First-principles data

We ran r²SCAN on Na2Li2B2O5 in Cmcm and found that its formation energy is -2.39 eV/atom.